## amorphous SiO₂ surface carrying 4.1 × 10¹⁴ OH/cm², band of the O-H stretch of OH bonded to Si (2 modes per cell) at the reacting site before the step O-H* + O-Ru(C5H5)* → (O)2Ru* + CpH (earlier: RuCp2 binds at O-H and loses Cp as CpH), computational cell 1.5 nm² in area
r2SCAN+rVV10 results
remark: one small patch, and a learned potential made the glass
mean length of the stretching bonds: 0.960 Å
Cartesian force constant between the bond's two atoms (along the bond): 50.6 eV/Å²